DFT results

With LDA, we obtain for Hf2Se5Te3Zr2 [Pm, #6] (remark: doubtful: it includes the strain energy of another functional's geometry) a ΔEf of -1.16 eV per atom.